Calculated properties

According to PBE+D3(BJ), a sheet of 1T-titanium ditelluride (2 layers) has a mean distance to the nearest neighbour of 2.751 Å, a height between the outermost atoms of 9.980 Å and a mean spacing of the layers of 6.464 Å.

According to PBE, the (100) surface of Fe2GeSi (P21) (4.6 Å film) has a mean distance to the nearest neighbour of 2.337 Å, a distance between the film's outermost nuclei of 3.298 Å and a shortest distance between two atoms of 2.280 Å.